## leonardsenite (MgAlF₅·2H₂O)
r2SCAN results
highest phonon frequency ω_max: 3716 cm-1
highest zone-center longitudinal optical phonon frequency: 3716 cm-1
average phonon frequency ⟨ω⟩: 768 cm-1
θ_D (from mean phonon frequency): 1473 K
width of the widest forbidden frequency range between phonon bands: 1890 cm-1
E_ZPE: 142.8 meV atom⁻¹

## Na₆MnO₄ [P6₃mc]
r2SCAN+U results
highest phonon frequency ω_max: 550 cm-1
highest zone-center longitudinal optical phonon frequency: 546 cm-1
average phonon frequency ⟨ω⟩: 241 cm-1
θ_D (from mean phonon frequency): 463 K
width of the widest forbidden frequency range between phonon bands: 49 cm-1
E_ZPE: 44.9 meV atom⁻¹

## Na₄BiIn₃S₈ [R-3m]
r2SCAN results
highest phonon frequency ω_max: 312 cm-1
highest zone-center longitudinal optical phonon frequency: 312 cm-1
average phonon frequency ⟨ω⟩: 170 cm-1
θ_D (from mean phonon frequency): 325 K
width of the widest forbidden frequency range between phonon bands: 0 cm-1
E_ZPE: 31.5 meV atom⁻¹

## La₄O₄SeS₂ [Amm2]
r2SCAN results
highest phonon frequency ω_max: 532 cm-1
highest zone-center longitudinal optical phonon frequency: 515 cm-1
average phonon frequency ⟨ω⟩: 230 cm-1
θ_D (from mean phonon frequency): 442 K
width of the widest forbidden frequency range between phonon bands: 9 cm-1
E_ZPE: 42.8 meV atom⁻¹

## CaNiGe2 [Cmcm]
r2SCAN results
highest phonon frequency ω_max: 276 cm-1
average phonon frequency ⟨ω⟩: 166 cm-1
θ_D (from mean phonon frequency): 319 K
width of the widest forbidden frequency range between phonon bands: 0 cm-1
E_ZPE: 30.9 meV atom⁻¹
isochoric specific heat capacity (298 K): 0.385 kJ/(kg K)

## NiSbSe [P2₁3]
r2SCAN results
highest phonon frequency ω_max: 218 cm-1
average phonon frequency ⟨ω⟩: 154 cm-1
θ_D (from mean phonon frequency): 295 K
width of the widest forbidden frequency range between phonon bands: 0 cm-1
E_ZPE: 28.6 meV atom⁻¹
isochoric specific heat capacity (298 K): 0.274 kJ/(kg K)

## tin dioxide [Pbcn]
r2SCAN results
highest phonon frequency ω_max: 758 cm-1
average phonon frequency ⟨ω⟩: 386 cm-1
θ_D (from mean phonon frequency): 740 K
width of the widest forbidden frequency range between phonon bands: 45 cm-1
E_ZPE: 71.7 meV atom⁻¹
isochoric specific heat capacity (298 K): 0.366 kJ/(kg K)
expt.: SnO2 (rutile, P42/mnm): Debye temperature = 563 K

## yttrium tetraboride [P4/mbm]
r2SCAN results
highest phonon frequency ω_max: 1235 cm-1
average phonon frequency ⟨ω⟩: 567 cm-1
θ_D (from mean phonon frequency): 1087 K
width of the widest forbidden frequency range between phonon bands: 121 cm-1
E_ZPE: 105.4 meV atom⁻¹
isochoric specific heat capacity (298 K): 0.539 kJ/(kg K)

## LiMoO₂ [R-3m]
r2SCAN+U results
highest phonon frequency ω_max: 642 cm-1
average phonon frequency ⟨ω⟩: 343 cm-1
θ_D (from mean phonon frequency): 657 K
width of the widest forbidden frequency range between phonon bands: 14 cm-1
E_ZPE: 63.7 meV atom⁻¹
isochoric specific heat capacity (298 K): 0.579 kJ/(kg K)

## BaFeRuO₆ [P312]
r2SCAN+U results
remark: has imaginary modes; may be too low, without LO-TO splitting
highest phonon frequency ω_max: 695 cm-1

## Cs₂Hg₃Se₄ [Ibam]
r2SCAN+rVV10 results
highest phonon frequency ω_max: 245 cm-1
highest zone-center longitudinal optical phonon frequency: 245 cm-1
average phonon frequency ⟨ω⟩: 88 cm-1
θ_D (from mean phonon frequency): 169 K
width of the widest forbidden frequency range between phonon bands: 37 cm-1
E_ZPE: 16.4 meV atom⁻¹

## Sr3P2 [I-42d]
r2SCAN+rVV10 results
highest phonon frequency ω_max: 286 cm-1
highest zone-center longitudinal optical phonon frequency: 286 cm-1
average phonon frequency ⟨ω⟩: 146 cm-1
θ_D (from mean phonon frequency): 280 K
width of the widest forbidden frequency range between phonon bands: 7 cm-1
E_ZPE: 27.2 meV atom⁻¹

## Ag2Mn2GeS6 [C2/m]
r2SCAN results
remark: may be too low, without LO-TO splitting
highest phonon frequency ω_max: 357 cm-1

## YAgGe [F-43m]
r2SCAN results
remark: may be too low, without LO-TO splitting
highest phonon frequency ω_max: 195 cm-1

## kesterite-type Ag₂ZnGeS₄
r2SCAN results
highest phonon frequency ω_max: 397 cm-1
highest zone-center longitudinal optical phonon frequency: 396 cm-1
average phonon frequency ⟨ω⟩: 190 cm-1
θ_D (from mean phonon frequency): 365 K
width of the widest forbidden frequency range between phonon bands: 45 cm-1
E_ZPE: 35.4 meV atom⁻¹

## MnB2S4O16 [P21/c]
r2SCAN+U results
highest phonon frequency ω_max: 1408 cm-1
highest zone-center longitudinal optical phonon frequency: 1406 cm-1
average phonon frequency ⟨ω⟩: 580 cm-1
θ_D (from mean phonon frequency): 1112 K
width of the widest forbidden frequency range between phonon bands: 120 cm-1
E_ZPE: 107.8 meV atom⁻¹

## AgTa₂F₁₂ [P-1]
r2SCAN+rVV10 results
highest phonon frequency ω_max: 737 cm-1
highest zone-center longitudinal optical phonon frequency: 736 cm-1
average phonon frequency ⟨ω⟩: 285 cm-1
θ_D (from mean phonon frequency): 547 K
width of the widest forbidden frequency range between phonon bands: 34 cm-1
E_ZPE: 53.1 meV atom⁻¹

## scandium molybdate [Pbcn]
r2SCAN results
highest phonon frequency ω_max: 1008 cm-1
highest zone-center longitudinal optical phonon frequency: 1008 cm-1
average phonon frequency ⟨ω⟩: 385 cm-1
θ_D (from mean phonon frequency): 738 K
width of the widest forbidden frequency range between phonon bands: 389 cm-1
E_ZPE: 71.5 meV atom⁻¹

## cadmium metavanadate [C2/m]
r2SCAN results
highest phonon frequency ω_max: 1036 cm-1
highest zone-center longitudinal optical phonon frequency: 1036 cm-1
average phonon frequency ⟨ω⟩: 391 cm-1
θ_D (from mean phonon frequency): 751 K
width of the widest forbidden frequency range between phonon bands: 37 cm-1
E_ZPE: 72.8 meV atom⁻¹

## tantalum borate [I4₁/amd]
r2SCAN results
highest phonon frequency ω_max: 1166 cm-1
highest zone-center longitudinal optical phonon frequency: 1165 cm-1
average phonon frequency ⟨ω⟩: 545 cm-1
θ_D (from mean phonon frequency): 1045 K
width of the widest forbidden frequency range between phonon bands: 35 cm-1
E_ZPE: 101.3 meV atom⁻¹

## ZrPdSi [Pnma]
r2SCAN results
remark: may be too low, without LO-TO splitting
highest phonon frequency ω_max: 374 cm-1

## K₂Mn(SeO₄)₂·2H₂O [P-1]
r2SCAN+U results
highest phonon frequency ω_max: 3592 cm-1
highest zone-center longitudinal optical phonon frequency: 3592 cm-1
average phonon frequency ⟨ω⟩: 634 cm-1
θ_D (from mean phonon frequency): 1217 K
width of the widest forbidden frequency range between phonon bands: 1745 cm-1
E_ZPE: 118.0 meV atom⁻¹

## Dy3CoGaSe7 [P63]
r2SCAN results
highest phonon frequency ω_max: 278 cm-1
highest zone-center longitudinal optical phonon frequency: 278 cm-1
average phonon frequency ⟨ω⟩: 133 cm-1
θ_D (from mean phonon frequency): 256 K
width of the widest forbidden frequency range between phonon bands: 37 cm-1
E_ZPE: 24.8 meV atom⁻¹

## InSbS [Cm]
r2SCAN+rVV10 results
highest phonon frequency ω_max: 325 cm-1
highest zone-center longitudinal optical phonon frequency: 322 cm-1
average phonon frequency ⟨ω⟩: 150 cm-1
θ_D (from mean phonon frequency): 288 K
width of the widest forbidden frequency range between phonon bands: 26 cm-1
E_ZPE: 27.9 meV atom⁻¹